First-principles data

* In2SbGaAlAs5 (Cm): DFT-PBEsol density 5.180 g/cm³, mean distance to the nearest neighbour 2.514 Å, lattice constant a 20.89 Å, lattice constant b 4.186 Å, lattice constant c 6.137 Å, β of the conventional cell 100.6 °
* manganese osmium silicide (Mn2OsSi) (Pmmm): DFT-PBEsol (remark: doubtful) density of states within about 0.2 eV of the Fermi level 0.574 states/eV per atom, mean Fermi velocity 2.515 10⁵ m/s, spin polarisation near the Fermi level 79.88 %, largest spin moment on one atom 2.661 μB
* InAl2NAs2 (I-4m2), +2% biaxial strain in the (001) plane: DFT-r2SCAN strain normal to the (001) plane -2.508 %
* intermetallic Ca2Rh2Mg (Immm): DFT-r2SCAN lowest optical phonon at the zone centre (negative if imaginary) 76.66 cm⁻¹
* Cs2Na2Mg4SbAs3 (I4mm), -1.2% biaxial strain in the (001) plane: WC volume 29.6 Å³/atom
* Cd2GeSiAs4 (I-42m): DFT-PBEsol elastic Debye temperature 243.6 K
* MgTl2Se4 (R-3m): rVV10 calculated band gap 0.00 eV
* stannite-type silver zinc tin sulfide, +1% biaxial strain in the (001) plane: r²SCAN+rVV10 calculated smallest direct gap 0.615 eV
* Cs2PoBr2Cl4 (I4/mmm): DFT-r2SCAN density 4.052 g/cm³, mean distance to the nearest neighbour 2.918 Å, lattice constant a 7.711 Å, lattice constant c 10.70 Å, mean distance from Br to its nearest neighbour 2.767 Å, mean distance from Cl to its nearest neighbour 2.616 Å
* K2YO6Cl (Fm-3m): DFT-r2SCAN volume 12.0 Å³/atom
* zirconium gold aluminum silicide (Zr3AuAl3Si2) (P-62m): DFT-PBEsol bulk modulus 138 GPa
* PdO2F (C2221): PET-OMat-S (machine-learned potential) volume 12.3 Å³/atom